Computed values

r2SCAN+U run on zircon-type DyCrO₄, (100) surface plane finished: adsorption energy E_ads of H₂O on a surface metal or metalloid cation = -0.86 eV, adsorption energy E_ads of CO on a surface metal or metalloid cation = -0.38 eV, ΔΔE_ads(CO − H₂O) at a metal/metalloid ion site = 0.47 eV
r2SCAN+U run on SrV₄O₉ (P4/n), (001) surface plane finished: adsorption energy E_ads of H₂O on a surface metal or metalloid cation = -0.81 eV, adsorption energy E_ads of CO on a surface metal or metalloid cation = -0.29 eV, ΔΔE_ads(CO − H₂O) at a metal/metalloid ion site = 0.52 eV
r²SCAN run on Pb2PtO6 (Pnnm), (101) surface finished: adsorption energy E_ads of H₂O on a surface metal or metalloid cation = -1.27 eV, adsorption energy E_ads of NH₃ on a surface metal or metalloid cation = -1.54 eV, ΔΔE_ads(H₂O − NH₃) at a metal/metalloid ion site = 0.27 eV
r2SCAN+U run on MnVO₄ (Imma), (001) surface plane finished: adsorption energy E_ads of H₂O on a surface metal or metalloid cation = -0.74 eV, adsorption energy E_ads of CO on a surface metal or metalloid cation = -0.28 eV, ΔΔE_ads(CO − H₂O) at a metal/metalloid ion site = 0.46 eV
r²SCAN run on grossite CaAl₄O₇, (100) surface plane finished: adsorption energy E_ads of H₂O on a surface metal or metalloid cation = -0.58 eV, adsorption energy E_ads of NH₃ on a surface metal or metalloid cation = -0.63 eV, ΔΔE_ads(H₂O − NH₃) at a metal/metalloid ion site = 0.04 eV
r2SCAN+U run on CoMnAs₂O₆ (C2/c), (110) surface plane finished: adsorption energy E_ads of H₂O on a surface metal or metalloid cation = -1.80 eV, adsorption energy E_ads of CO on a surface metal or metalloid cation = -0.55 eV, ΔΔE_ads(CO − H₂O) at a metal/metalloid ion site = 1.25 eV
r2SCAN+U run on Ga2V4O9 (C2/c), (10-1) surface (remark: with the H2O split) finished: adsorption energy E_ads of H₂O on a surface metal or metalloid cation = -1.26 eV, ΔΔE_ads(H₂O − NH₃) at a metal/metalloid ion site = 0.14 eV
r2SCAN+U run on FeTiO₃ (Cc), (010) surface plane (remark: with the H2O split) finished: adsorption energy E_ads of H₂O on a surface metal or metalloid cation = -1.82 eV, ΔΔE_ads(H₂O − NH₃) at a metal/metalloid ion site = -0.30 eV
r2SCAN+U run on VO2(M1) (P21/c), (11-1) surface finished: adsorption energy E_ads of H₂O on a surface metal or metalloid cation = -0.84 eV, adsorption energy E_ads of CO on a surface metal or metalloid cation = -0.39 eV, ΔΔE_ads(CO − H₂O) at a metal/metalloid ion site = 0.46 eV
r2SCAN+U run on MgV2O5 (Cmcm), (023) surface finished: adsorption energy E_ads of H₂O on a surface metal or metalloid cation = -1.83 eV, adsorption energy E_ads of NH₃ on a surface metal or metalloid cation = -1.94 eV, ΔΔE_ads(H₂O − NH₃) at a metal/metalloid ion site = 0.11 eV
r2SCAN+U run on Y₃VO₆ (Ia-3), (111) surface plane, on: cation (remark: with the H2O split) finished: adsorption energy E_ads of H₂O on a surface metal or metalloid cation = -2.54 eV
r²SCAN run on monoclinic NiWO₄, (010) surface plane, on: cation finished: adsorption energy E_ads of H₂O on a surface metal or metalloid cation = -0.98 eV, adsorption energy E_ads of NH₃ on a surface metal or metalloid cation = -1.24 eV, ΔΔE_ads(H₂O − NH₃) at a metal/metalloid ion site = 0.26 eV
r²SCAN run on Ca₂In₂O₅ (Pnma), (001) surface plane (remark: with the H2O split) finished: adsorption energy E_ads of H₂O on a surface metal or metalloid cation = -2.20 eV, ΔΔE_ads(CO − H₂O) at a metal/metalloid ion site = 1.84 eV
r2SCAN+U run on Ba3Ti3O8 (P-1), (100) surface (remark: with the H2O split) finished: adsorption energy E_ads of H₂O on a surface metal or metalloid cation = -2.31 eV, ΔΔE_ads(CO − H₂O) at a metal/metalloid ion site = 0.51 eV
r²SCAN run on Mn₃WO₆ (R-3), (11-20) surface plane (remark: with the H2O split) finished: adsorption energy E_ads of H₂O on a surface metal or metalloid cation = -1.35 eV, ΔΔE_ads(CO − H₂O) at a metal/metalloid ion site = 0.64 eV
r2SCAN+U run on ferropseudobrookite (FeTi₂O₅), (110) surface plane (remark: with the H2O split) finished: adsorption energy E_ads of H₂O on a surface metal or metalloid cation = -1.04 eV, ΔΔE_ads(CO − H₂O) at a metal/metalloid ion site = 0.62 eV